* zinc-blende CdTe (F-43m), Br on Te's site, charge +1, atom: Cd with 3 Te at 2.80 Å and 1 Br at 3.02 Å, 3.0 Å from the defect: HSE06 ΔSCF on r2SCAN geometries (remark: such values missed their lab check, which had only other elements) core-level Cd 3d binding-energy shift (relative to the perfect crystal) 0.59 eV